Simulation summary

We ran PBEsol on HSE06 geometries on a defect pair of carbon at the nitrogen position and gallium at the aluminum position in wurtzite aluminum nitride (charge +1, spin 1, about C1 symmetry, nucleus: Al with 3 N at 1.85 to 1.86 Å and 1 C at 2.09 Å, 2.09 Å from the atom with the most spin) and found that its quadrupole coupling constant CQ(²⁷Al) is 11.8 MHz and its integrated spin magnetization in the atom's Voronoi volume is 0.070 electrons.